Computed values

We ran r2SCAN meta-GGA on Ba3CuAu3 (Imm2) and found that its elastic constant (C11) is 56.3 GPa, its elastic constant (C12) is 29.0 GPa, its elastic constant (C13) is 22.2 GPa, its elastic constant (C22) is 60.1 GPa, its elastic constant (C23) is 25.3 GPa and its elastic constant (C33) is 44.8 GPa.